Calculated properties

compound, symmetry, theory, result, lab value
Au4Ca2Zn3, "Cmcm, no. 63", r²SCAN, crystallographic density Dx 10.48 g/cm³; formation energy ΔEcp relative to the most competing phases 49 meV per atom; cohesive energy 3.00 eV per atom; density of states at the Fermi energy 0.37 per eV per atom, -
Ca2P2Zn, "Cmc2_1, no. 36", r²SCAN, crystallographic density Dx 3.14 g/cm³; formation energy ΔEcp relative to the most competing phases -65 meV per atom; cohesive energy 3.65 eV per atom, -
AgTe5, "Cmcm, no. 63", r²SCAN, crystallographic density Dx 6.88 g/cm³; formation energy ΔEcp relative to the most competing phases 41 meV per atom; cohesive energy 2.35 eV per atom; density of states at the Fermi energy 0.51 per eV per atom, -
Ca3Ni3Zn, "Cmcm, no. 63", r²SCAN+rVV10, crystallographic density Dx 4.42 g/cm³; formation energy ΔEcp relative to the most competing phases 5 meV per atom; cohesive energy 3.45 eV per atom; density of states at the Fermi energy 0.51 per eV per atom, -
Mn2RhS8Ti2, "C2/m, no. 12", r²SCAN, crystallographic density Dx 3.97 g/cm³; cohesive energy 4.57 eV per atom, -
InMg3N, "Pm-3m, no. 221", r²SCAN, crystallographic density Dx 4.05 g/cm³; formation energy ΔEcp relative to the most competing phases 100 meV per atom; cohesive energy 2.90 eV per atom; density of states at the Fermi energy 0.26 per eV per atom, -
Fe3Ni13, "P-6m2, no. 187", r²SCAN, crystallographic density Dx 8.97 g/cm³; formation energy ΔEcp relative to the most competing phases 20 meV per atom; cohesive energy 4.73 eV per atom; density of states at the Fermi energy 0.74 per eV per atom, -
Bi3InSe6, R3m, vdW-DF-cx, crystallographic density Dx 7.35 g/cm³; formation energy ΔEcp relative to the most competing phases 0 meV per atom, -
KLuTe3Zn, "Cmcm, no. 63", r²SCAN+rVV10, crystallographic density Dx 5.81 g/cm³; formation energy ΔEcp relative to the most competing phases 12 meV per atom; cohesive energy 3.67 eV per atom, -
GeO6Ti2, "Ibam, no. 72", r²SCAN+U, crystallographic density Dx 2.79 g/cm³; formation energy ΔEcp relative to the most competing phases 130 meV per atom, -
CaMg8S24Zn15, "P1, no. 1", r²SCAN, crystallographic density Dx 3.27 g/cm³; formation energy ΔEcp relative to the most competing phases 40 meV per atom; cohesive energy 3.50 eV per atom, -
YIn3S6, R3, r²SCAN, crystallographic density Dx 4.49 g/cm³; formation energy ΔEcp relative to the most competing phases 47 meV per atom; cohesive energy 4.03 eV per atom, "YIn3S6 (orthorhombic, Pbam): density 4.38 g/cm³ (directly measured density)"
Pt8RbSr3, "R3m, no. 160", r²SCAN, crystallographic density Dx 13.18 g/cm³; formation energy ΔEcp relative to the most competing phases 6 meV per atom; cohesive energy 5.07 eV per atom; density of states at the Fermi energy 0.41 per eV per atom, -
Ag2Ga2STe3, "C2, no. 5", r²SCAN+rVV10, crystallographic density Dx 5.78 g/cm³; formation energy ΔEcp relative to the most competing phases 20 meV per atom; cohesive energy 3.24 eV per atom, -
Co5Al, P-62m, r²SCAN, crystallographic density Dx 8.03 g/cm³; formation energy ΔEcp relative to the most competing phases 104 meV per atom; cohesive energy 4.61 eV per atom; density of states at the Fermi energy 0.53 per eV per atom, -
defect chalcopyrite HgGa2S4, I-4, r²SCAN+rVV10, crystallographic density Dx 4.96 g/cm³; formation energy ΔEcp relative to the most competing phases -26 meV per atom; cohesive energy 3.39 eV per atom, density 5 g/cm³ (defect chalcopyrite)
stillwellite-type BBaO5P, -, r²SCAN, crystallographic density Dx 4.18 g/cm³; formation energy ΔEcp relative to the most competing phases -24 meV per atom; cohesive energy 6.13 eV per atom, -
rock-salt AsLa, "Fm-3m, no. 225", r²SCAN+rVV10, crystallographic density Dx 6.03 g/cm³; formation energy ΔEcp relative to the most competing phases -270 meV per atom; cohesive energy 5.48 eV per atom; density of states at the Fermi energy 0.02 per eV per atom, cohesive energy 1039 kJ/mol (heats of formation)
Ta7S12, C2/m, r²SCAN+rVV10, crystallographic density Dx 7.78 g/cm³; formation energy ΔEcp relative to the most competing phases 17 meV per atom; cohesive energy 6.26 eV per atom; density of states at the Fermi energy 0.39 per eV per atom, -
ZnIn4P4S, R3m, r²SCAN+rVV10, crystallographic density Dx 4.63 g/cm³; formation energy ΔEcp relative to the most competing phases 38 meV per atom; cohesive energy 3.39 eV per atom, -
Sr4SnO6, R-3c, r²SCAN, crystallographic density Dx 5.51 g/cm³; formation energy ΔEcp relative to the most competing phases 25 meV per atom; cohesive energy 5.24 eV per atom, -
PTe3Y3, "P2_1/m, no. 11", r²SCAN+rVV10, crystallographic density Dx 5.29 g/cm³; formation energy ΔEcp relative to the most competing phases 66 meV per atom; cohesive energy 5.12 eV per atom; density of states at the Fermi energy 0.10 per eV per atom, -
AlLa3Se6, "Cmc2_1, no. 36", r²SCAN, crystallographic density Dx 5.15 g/cm³; formation energy ΔEcp relative to the most competing phases 6 meV per atom; cohesive energy 5.09 eV per atom, -
Ba2CuN2Ni2, "Cmce, no. 64", r²SCAN, crystallographic density Dx 5.83 g/cm³; formation energy ΔEcp relative to the most competing phases 53 meV per atom; cohesive energy 4.29 eV per atom; density of states at the Fermi energy 0.30 per eV per atom, -
In2VTe4, P-3m1, r²SCAN+rVV10, crystallographic density Dx 5.69 g/cm³; formation energy ΔEcp relative to the most competing phases -5 meV per atom; cohesive energy 3.38 eV per atom, -
MgN2Zr, "P3m1, no. 156", r²SCAN, crystallographic density Dx 4.70 g/cm³; formation energy ΔEcp relative to the most competing phases 96 meV per atom; cohesive energy 5.76 eV per atom, -
InLi3Mg4, "R-3m, no. 166", r²SCAN, crystallographic density Dx 2.39 g/cm³; formation energy ΔEcp relative to the most competing phases 32 meV per atom; density of states at the Fermi energy 0.27 per eV per atom, -
FeNdO3, "Pnma, no. 62", r²SCANh, crystallographic density Dx 6.97 g/cm³; formation energy ΔEcp relative to the most competing phases -31 meV per atom, "density 7.007 g/cm³ (perovskite, from unit-cell volume)"
Ba6CaHf(BO3)6, R-3, r²SCAN, crystallographic density Dx 5.09 g/cm³; formation energy ΔEcp relative to the most competing phases 0 meV per atom; cohesive energy 6.52 eV per atom, -
Mo7OsS16, "Amm2, no. 38", r²SCAN+rVV10, crystallographic density Dx 5.25 g/cm³; formation energy ΔEcp relative to the most competing phases 80 meV per atom; cohesive energy 5.01 eV per atom, -
Lu2Te4O11, C2/c, r²SCAN, crystallographic density Dx 7.16 g/cm³; formation energy ΔEcp relative to the most competing phases -6 meV per atom; cohesive energy 4.85 eV per atom, -
Cu2ZnSiSe4, Pmn21, r²SCAN, crystallographic density Dx 5.27 g/cm³; formation energy ΔEcp relative to the most competing phases 4 meV per atom; cohesive energy 3.49 eV per atom, density 5.25 g/cm³